## nickel disilicide (space group Fm-3m), suspended (111)-oriented film, 2.18 nm in thickness,, slab of 21 atomic planes cleaved to leave Si 0.78 Å above the underlying Ni plane on each face, conduction along [1-21] at 300 K
PBEsol on rescaled r2SCAN geometries results
remark: not checked against measurements
Sharvin conductance per width G_Sh/W at a Fermi-level offset of -0.2 eV: 12.7 G₀/nm
Sharvin conductance per width G_Sh/W at a Fermi-level offset of -0.1 eV: 13.2 G₀/nm
Sharvin conductance per width G_Sh/W at a Fermi-level offset of +0.1 eV: 15.7 G₀/nm
Sharvin conductance per width G_Sh/W at a Fermi-level offset of +0.2 eV: 17.1 G₀/nm

## the reaction CH2C(CH)C(CH2)O* → CH2C(C)C(CH2)O* + H* on Ru(10-11)
harmonic transition-state theory on r2SCAN+rVV10//rev-vdW-DF2 results
remark: the same calculation in rev-vdW-DF2 missed its lab check on barriers
log10 k_fwd (s⁻¹) at 200 °C: 9.2
log10 k_fwd (s⁻¹) at 300 °C: 10.0
log10 k_fwd (s⁻¹) at 400 °C: 10.6
base-10 logarithm of the per-site reverse rate constant in s⁻¹ at 300 °C and unit coverages: 4.3

## near-interface oxygen vacancy at SiO2/4H-SiC(11-20), at a depth of 4.7 Å in amorphous SiO2 from interface 2, 2-fold coordinated by Si
hybrid DFT (HSE06) results
remark: one site in one model; not converged with the cell's size; this method missed its lab check
effective U for charge state +1: -1.72 eV

## α-cristobalite SiO2(101) with 4.9 single silanols per nm², O atom (in AlCl3HHfO2; bonded to Al and Hf) of the adsorbed product of the step Al-O-H* + HfCl4 → Al-O-HfCl3* + HCl (earlier: AlMe3 monomer binds at O-H and loses Me as CH4, then H2O replaces the grafted group's Me with OH, releasing CH4 (twice)), coverage 0.61 per nm²
PBEsol ΔSCF on r2SCAN+rVV10 geometries results
remark: its lab check passed, but had no case like this; the product may have lower forms
O 1s BE (vs. E_vac of the adsorbate-free surface, one-point calibration to experiment): 536.64 eV
binding energy offset of the oxygen 1s photoemission peak from the substrate's own peak: -1.30 eV

## a-InGaZnO (In:Ga:Zn = 1:3:2), Zn atom (bonded to 4 O at 1.97 to 2.04 Å), quenched sample no. 7, free of defects
DFT (r2SCAN) results
remark: such values missed their lab check; a learned potential made the glass
⁶⁷Zn quadrupolar coupling constant C_Q: 39.7 MHz
asymmetry parameter of the nuclear quadrupole interaction: 0.09

## Al2O3(0001) (α phase, clean surface), Br atom (in Br3Si; bonded to Si, and to Al of the surface; one of 3 alike) of reacted SiBr4 (split into Br3Si (on Al and O) and Br (on Al)), surface coverage 0.73 nm⁻²
PBEsol ΔSCF on r2SCAN+rVV10 geometries results
remark: its lab check passed, but had no case like this; other products may be lower
Br 3d5/2 BE (vs. E_vac of the adsorbate-free surface, one-point calibration to experiment): 75.18 eV

## wurtzite GaN with Y on 8.33% of the cation sites, (0001) film at -1% biaxial strain, one quasi-random Ga44Y4N48 cell
DFT-LDA results
remark: not checked against measurements
thickness-mode electromechanical coupling coefficient kt²: 2.7 %

## isolated slab with 8 metal-atom layers built from bulk P21/c HfO2 in the (110) orientation, with 3 adsorbed HF per face in a 38 Å² surface unit cell
r2SCAN on r2SCAN+rVV10 geometries results
remark: not checked against measurements
surface energy γ (mean of both faces, relative to the crystal and free HF at 0 K): -0.97 J m⁻²
energy with respect to the bulk monoclinic (P21/c) phase and isolated HF at 0 K: -287.6 meV per cation
total-energy change on adsorption per HF added to the pristine slab (negative if stabilizing): -2.077 eV

## CH2COH on Ir(111)
r2SCAN+rVV10//rev-vdW-DF2 results
remark: the same calculation in rev-vdW-DF2 missed its lab check
formation energy referenced to gas-phase CH4, H2O and H2: 1.68 eV

## HZO (space group Pc), interstitial oxygen, polar orthorhombic phase, Hf and Zr in alternate (001) planes, charge +1, spin 1/2, about C1 symmetry, nucleus: Zr with 7 O at 2.03 to 2.28 Å, 4.57 Å from the atom with the most spin
r2SCAN on HSE06 geometries results
remark: this charge is never the stable one; the isotropic part is numerically unsure by about 3 MHz; the isotropic part lacks core polarization; in a test radical the isotropic part was over 25% off the all-electron value
isotropic component of the ⁹¹Zr hyperfine tensor: -7.24 MHz

## an O vacancy in amorphous In-Ga-Zn oxide (In:Ga:Zn = 2:1:1), 171-atom sample no. 7
DD-PBE0 results
remark: a learned potential made the glass; not checked against measurements
(+2/0) charge transition level below the conduction band minimum, between the most stable site of each charge state: 0.07 eV

## amorphous In-Ga-O with In:Ga = 3:1, O atom (neighbours In at 2.13 Å (which has 6 O), In at 2.16 Å (6 O), In at 2.16 Å (6 O), In at 2.18 Å (6 O)), pristine, quenched model 1, 1 eV broadening, energies calibrated against the measured ZnO peak
LAK with a full core hole on r2SCAN geometries results
remark: not checked against measurements; a learned potential made the glass
absolute height of the 1st of 2 peaks in the oxygen K-edge absorption spectrum: 1.23 Mb
peak absorption cross section at the oxygen K edge (2nd peak out of 2): 0.94 Mb

## the gas-phase reaction Te(SH)2 → Te(SH) + SH
a collision-limit estimate on ωB97M-V//PBE0-D3(BJ) results
remark: not checked against measurements
common logarithm of an upper bound on the high-pressure-limit rate constant in s⁻¹ at 200 °C: -6.1
common logarithm of an upper bound on the high-pressure-limit rate constant in s⁻¹ at 300 °C: -2.1
common logarithm of an upper bound on the high-pressure-limit rate constant in s⁻¹ at 400 °C: 0.8

## breakdown of CH2NH2 already adsorbed on copper (111) into CH2* and NH2*
r2SCAN+rVV10//rev-vdW-DF2 results
remark: the same calculation in rev-vdW-DF2 missed its lab check
activation energy from the adsorbed reactant: 1.30 eV

## SiBr2CH3(a) → SiBrCH3(a) + Br(a) on the Si-terminated (111) face of TiSi2, Strukturbericht C54
harmonic transition-state theory on optB88-vdW//rev-vdW-DF2 results
remark: the same calculation in rev-vdW-DF2 missed its lab check on barriers
log10 k_fwd (s⁻¹) at 200 °C: 11.5
log10 k_fwd (s⁻¹) at 300 °C: 11.7
log10 k_fwd (s⁻¹) at 400 °C: 11.9
base-10 logarithm of the per-site reverse rate constant in s⁻¹ at 300 °C and unit coverages: 11.2

## substrate-free film of 6 cation layers cut parallel to (0001) from a wurtzite-type GaN crystal (P63mc), 3 H⁺ on the negative surface balanced by as many NH2⁻ on the positive surface, adsorbed in a 35 Å² (2×2) cell
r2SCAN+rVV10 results
remark: not checked against measurements
expansion (+) or contraction (−) of the 1–2 cation layer spacing relative to bulk (numbering starts at the face the polarization points toward): 0.3 %
expansion (+) or contraction (−) of the 2–3 cation layer spacing relative to bulk (numbering starts at the face the polarization points toward): -0.1 %
expansion (+) or contraction (−) of the 3–4 cation layer spacing relative to bulk (numbering starts at the face the polarization points toward): -0.1 %
expansion (+) or contraction (−) of the 4–5 cation layer spacing relative to bulk (numbering starts at the face the polarization points toward): -0.1 %
expansion (+) or contraction (−) of the 5–6 cation layer spacing relative to bulk (numbering starts at the face the polarization points toward): 0.2 %

## gas-phase dissociative ionization e⁻ + GaH2(OEt) → GaH2⁺ + OEt + 2 e⁻
CCSD(T)//ωB97X-D3(BJ) results
remark: not checked against measurements; a structure keeps a stray imaginary mode
thermodynamic threshold (T = 0 K): 11.14 eV

## a-InGaZnO (In:Ga:Zn = 1:1:2), O atom (bonded to 1 Ga and 2 Zn; 2.67 Å from the defect) at an O vacancy holding two H (charge 0; as two H on metals; the missing O was bonded to 1 In and 3 Zn; nearest metals Zn at 1.8 Å, In at 2.1 Å, Zn at 2.1 Å, Zn at 2.6 Å and Zn at 3.5 Å)
DFT (r2SCAN) results
remark: not checked against measurements; a learned potential made the glass; with the core hole its sign may differ
O 1s XPS binding energy shift (initial-state approximation) referenced to the mean of all O sites in the defect-free film: -0.43 eV
initial-state O 1s core-level binding energy shift relative to the same atom in the defect-free structure: -0.08 eV

## gas-phase dissociative ionization e⁻ + SiMe3(NHSiMe3) → SiMe3⁺ + NHSiMe3 + 2 e⁻
PBE0-D3(BJ)//ωB97X-D3(BJ) results
remark: not checked against measurements
thermodynamic threshold (T = 0 K): 10.99 eV

## activated complex through which H2O oxidatively adds to Pt(CH3)2 in the gas phase to yield PtH(CH3)2(OH), on the singlet potential energy surface
ωB97X-D3(BJ) results
r(O–H) for the bond being broken: 1.61 Å
Mayer bond order of the scissile oxygen–hydrogen bond: 0.22
bond-forming Pt···O distance: 2.08 Å
MBO(Pt···O) for the bond being formed: 0.55
bond-forming Pt···H distance: 1.54 Å
MBO(Pt···H) for the bond being formed: 0.79

## (0001) surface of wurtzite CoO bearing 5.7 bridging OH groups per square nanometre, representing cobalt native oxide, reaction HfCl4 → HfCl3* + Cl*, 1.40 nm² periodic slab, gas held at 10 Pa
transition-state theory on r2SCAN+rVV10 results
remark: this method missed its lab check on sticking probabilities; includes a rearrangement of the surface
common logarithm of the net per-site reaction rate in s⁻¹ at 150 °C, competition from other reactions ignored: 4.2
common logarithm of the net per-site reaction rate in s⁻¹ at 250 °C, competition from other reactions ignored: 4.1
common logarithm of the net per-site reaction rate in s⁻¹ at 350 °C, competition from other reactions ignored: 4.0
common logarithm of the net per-site reaction rate in s⁻¹ at 450 °C, competition from other reactions ignored: 3.8

## clean Mo(110), reaction C4H10O3P* → C4H10O2P* + O* at a full inhibitor layer of butylphosphonic acid (bound by BuPO3H2 → PC4H10O3* + ½ H2; 5.9 per nm²), slab cell with a surface area of 1.54 nm²
r2SCAN+rVV10 results
remark: this method missed its lab check on layers' densities and losses; a structure isn't fully relaxed; other bonds change too
ΔE‡: 1.79 eV

## near-interface oxygen vacancy in a-HfO2/a-InGaZnO4, 4.1 Å deep in the a-InGaZnO4 layer measured from interface 2, bonded to 1 Ga and 3 In
hybrid DFT (HSE06) results
remark: one site in one model; one charge is only metastable; the glass itself may hold the carrier; the defect moves or rebonds away from this site; a nearby site is lower; a lower state of another sort isn't counted; a lower structure may be missing; this method missed its lab check; includes rebonding
charge transition level above the a-InGaZnO4 VBM for +1 → +2, at the fixed geometry of the initial charge state: 1.68 eV
configuration-coordinate difference ΔQ between the +2 and +1 charge states: 14.2 amu^½ Å

## N on Se's site in free-standing monolayer SnSe (puckered)
hybrid DFT (HSE06) results
remark: such sites, shapes and spins missed their lab check
total spin magnetisation (q = -1): 0.0 Bohr magnetons
d(N–Sn) to the nearest neighbour at q = -1: 2.09 Å
Q_B(N) at q = -1: -1.60 e
total spin magnetisation (q = -2): 1 Bohr magnetons
d(N–Sn) to the nearest neighbour at q = -2: 2.17 Å
Q_B(N) at q = -2: -1.62 e